{"compound": "Hf", "space_group": "P63/mmc", "system": "Mo migration by the vacancy mechanism, on Hf's site, paired with a vacancy of Hf", "method": "r2SCAN meta-GGA", "transition-state molybdenum magnetic moment [Bohr magnetons]": 0, "defect relaxation volume in the saddle-point configuration [Å3]": -15.7, "shortest Mo-Hf interatomic distance at the saddle point [Å]": 2.57}
{"compound": "partially F-exchanged Cl–Si(100)-(2×1), one Cl per dimer atom before 3.4 exchanges of Cl for F per nm²", "system": "one impact of a neutral 25 eV Ar atom, perpendicular incidence, path 1.55 Å from F lying 1.5 Å above the top and 1.89 Å from Si lying at the top itself, slab temperature 0 K, at the time of largest force on the projectile", "method": "r2SCAN molecular dynamics", "remark": "one trajectory, not a mean", "force acting on the projectile [eV/Å]": 12.1, "r_NN(projectile–Si) [Å]": 1.87, "projectile position along the inward surface normal, with the highest host atom as zero [Å]": 0.88, "projectile kinetic energy [eV]": 6.05}
{"compound": "additional Cl atom in a-W2C", "system": "in one cell, at the highest saddle of the easiest endless path, with nearby atoms W 2.26, W 2.32, W 2.36, W 2.43, C 2.58 Å away, without zero-point energy", "method": "r2SCAN meta-GGA", "remark": "not checked against measurements; the glass itself settled at a saddle, which makes this unsure; for H in metallic glasses such barriers are mostly above the measured ones; a learned potential made the glass", "per-atom permeation barrier relative to gaseous Cl2 [eV]": 6.21}
{"compound": "reaction Ru(dmbd)* → Ru(CH3C(CH)C(CH2)CH3)* + H* on Ru/Si-terminated CsCl-type RuSi(110) precovered with 14.4 Si per nm²", "system": "0.97 nm² cell, dmbd: 2,3-dimethylbutadiene", "method": "r2SCAN+rVV10//rev-vdW-DF2", "remark": "the same calculation in rev-vdW-DF2 missed its lab check on clean surfaces' barriers; the barrier may be too high, as the path starts above the reactants' lowest state; the surface itself rearranges; the layer rearranges into a higher form than its reference, and a lower one may exist; the barrier may be too low, as DFT didn't follow the whole path; it binds differently on the clean surface", "ΔE_TS relative to the clean surface (gas-phase reference for both) [eV]": -0.39}
{"compound": "TiN(111), with a full layer of NH in the places of the next N", "system": "reaction N-H* + Sn(NMe2)4 → N-Sn(NMe2)3* + HNMe2 (first ligand exchange), surface cell area 0.93 nm²", "method": "r2SCAN+rVV10", "remark": "a structure isn't fully relaxed; the saddle covers only part of the step", "net Bader charge of the reacting H atom at the saddle point [e]": 0.50, "net Bader charge of the reacting Sn atom at the saddle point [e]": 1.86}
{"compound": "cubic Y2O3", "system": "Hf dopant on an Y site neighboring a Ca dopant on an Y site, charge state -1, total spin 1/2, Y sites with CN = 6 (avg. Y–O 2.28 Å) and CN = 6 (avg. 2.28 Å), point group ≈ C1", "method": "r2SCAN on HSE06 geometries", "summed spin population Σρ(Ca) [electrons]": 0.00, "summed spin population Σρ(Hf) [electrons]": 0.00, "summed spin population Σρ(O) [electrons]": 0.39, "summed spin population Σρ(Y) [electrons]": 0.60}
{"compound": "a-In–Ga–Zn–O with cation ratio In:Ga:Zn = 1:3:6", "system": "Zn atom (bonded to 4 O; 3.45 Å from the defect) at an O vacancy holding one H (charge -1; as H on metal; the missing O was bonded to 1 Ga and 3 Zn; nearest metals Ga at 1.8 Å, Zn at 2.0 Å, Zn at 2.0 Å, Zn at 2.6 Å and In at 3.3 Å)", "method": "r2SCAN meta-GGA", "remark": "such values missed their lab check; a learned potential made the glass; it may ionize in a larger cell; metals trap two of the electrons, and in HSE06 such forms are almost never as stable as charge +1", "⁶⁷Zn quadrupolar coupling constant C_Q [MHz]": 23.0, "asymmetry parameter of the nuclear quadrupole interaction": 0.50}
{"compound": "indium gallium oxide (amorphous, 1 In per 2 Ga)", "system": "In atom (with a share of the trapped electrons; neighbours O at 2.19, 2.19, 2.27, 2.36 and 2.40 Å; nearest metal Ga at 2.74 Å; 2.23 Å from the defect) at an O vacancy holding one H (charge -1; as H on metal; the missing O was bonded to 1 In and 2 Ga; nearest metals Ga at 1.7 Å, Ga at 1.9 Å, In at 2.2 Å, In at 3.2 Å and Ga at 3.5 Å)", "method": "r2SCAN meta-GGA", "remark": "not checked against measurements; a learned potential made the glass; the structure isn't a minimum in HSE06; metals trap two of the electrons, and in HSE06 such forms are almost never as stable as charge +1; without the cell's charged background, about 0.2 eV higher per unit of positive charge; with the core hole its sign may differ", "In 1s binding energy shift in the initial-state approximation, relative to the In mean in the pristine film [eV]": -0.04, "change in the atom's initial-state In 1s binding energy on introducing the defect [eV]": 0.24}
{"compound": "alpha-Al2O3", "space_group": "R-3c", "system": "interstitial Mo, charge +2, spin 1, about S6 symmetry, nucleus: Al with 6 O at 1.82 to 2.00 Å, 3.71 Å from the atom with the most spin, mean of 6 alike", "method": "r2SCAN on HSE06 geometries", "e²qQ/h of ²⁷Al [MHz]": -2.83, "atomic spin population (Voronoi partitioning) [electrons]": 0.002}
{"compound": "indium zinc oxide (amorphous, 5 In per 1 Zn)", "system": "O atom (bonded to 4 In; 3.61 Å from the defect) at interstitial H (charge -1; as a hydroxyl; nearest metals In at 2.4 Å, In at 2.7 Å, In at 2.8 Å, In at 2.8 Å and Zn at 3.2 Å)", "method": "r2SCAN meta-GGA", "remark": "such values missed their lab check; a learned potential made the glass; it may ionize in a larger cell; metals trap two of the electrons, and in HSE06 such forms are almost never as stable as charge +1; includes a lasting rearrangement of the glass", "¹⁷O quadrupolar coupling constant C_Q [MHz]": -3.64, "asymmetry parameter of the nuclear quadrupole interaction": 0.60}
{"compound": "hexagonal MoP", "space_group": "P-6m2", "system": "O bound to the Mo vacancy, O adjacent to 2 Mo and 4 P", "method": "RPBE on rescaled r2SCAN geometries", "remark": "not checked against measurements", "ZPE-uncorrected E_bind(O_i–vacancy) with attraction taken as positive [eV]": 1.01, "O–vacancy binding energy (relative to interstitial O, positive for attraction, with r2SCAN ZPE correction) [eV]": 1.03}
{"compound": "a Si dangling bond (backed by three Si) near the interface of HfO2 on Si(001)", "system": "0.6 Å into the Si from interface 1, the upper (001) face of Si against HfO2, total charge 0, reaction: Si-H + NH3 → Si-NH2 + H2", "method": "r2SCAN meta-GGA", "remark": "one path at one site in one model; the bonds that change differ from those named; not checked against measurements", "ΔE_IS relative to a lone neutral passivated DB and NH3 gas [eV]": 0.72, "transition-state energy E_TS referenced to the isolated neutral passivated dangling bond and NH3(g) [eV]": 1.07, "FS energy vs. lone neutral passivated center and NH3(g) [eV]": 0.52}
{"compound": "a-SiOₓ (x = 1.75, Si40O70 model)", "system": "reaction Si-O + H2 → Si-H + H-O of one molecule with one Si-O bond, at one 1.63 Å bond picked as typical, with the attacked Si bonded to 3 O and 1 Si, and the leaving O to 2 Si at an angle of 144° to the bond, at the transition state", "method": "r2SCAN+rVV10", "remark": "the glass is a bond-switching model", "imaginary vibrational frequency with the remaining glass atoms frozen [cm^-1]": 742, "distance of the departing oxygen atom from the attacked silicon atom [Å]": 1.93, "distance of the molecule's attacking hydrogen atom from the attacked silicon atom [Å]": 1.65, "distance between the attacking H of the molecule and the transferred H [Å]": 1.25, "d(O_leaving–H_transferred) [Å]": 1.08}
{"compound": "cubic BAs", "space_group": "F-43m", "system": "C on As's site, charge -1, Td symmetry, local vibrational mode: the highest of 4, 3-fold degenerate", "method": "RPBE at r2SCAN's lattice", "remark": "may lie within the host's longitudinal optical band", "harmonic mode frequency ω (64-site supercell, Brillouin zone sampled at one point) [cm^-1]": 734}
{"compound": "prereaction complex for the ligand exchange AlF3(g) + BBr3(g) → AlBrF2(g) + BBr2F(g)", "system": "calculated as a singlet", "method": "PBE0-D3(BJ)//ωB97X-D3(BJ)", "remark": "not checked against measurements", "enthalpy change from the free reactants at 298 K [kJ/mol]": -44.6}
{"compound": "CH3O adsorbed on Rh(100)", "system": "1.16 nm² surface supercell", "method": "rev-vdW-DF2", "Φ at 8.6 adsorbates per nm² [eV]": 3.54, "q_Bader per adsorbate (average, 8.6 nm⁻²) [e]": -0.45, "Φ at 10.3 adsorbates per nm² [eV]": 3.42, "q_Bader per adsorbate (average, 10.3 nm⁻²) [e]": -0.44}